Computed values

Within transition-state theory on optB88-vdW//r²SCAN+rVV10, the reaction Ru(dmbd)(CO)3 → Ru(dmbd)(CO)2* + CO* (Ru(dmbd)(CO)3 = tricarbonyl(2,3-dimethylbutadiene)ruthenium) at a full inhibitor layer of butanethiol (bound by BuSH → C4H9S* + ½ H2; 5.7 per nm²) on bare Ru(0001) (1.57 nm² cell, gas at 10 Pa) (remark: not checked against measurements; from a constrained structure, not a true saddle; other bonds change too; the final products' energy is unknown; the inhibitors move aside, over an unknown barrier; the top may be a constrained point on the way into the layer; with estimated vibrations) is found to have a log₁₀ of the net reaction rate per surface site (s⁻¹) at 150 °C, side reactions ignored of -44.2, a log₁₀ of the net reaction rate per surface site (s⁻¹) at 250 °C, side reactions ignored of -36.3 and a log₁₀ of the net reaction rate per surface site (s⁻¹) at 350 °C, side reactions ignored of -30.9.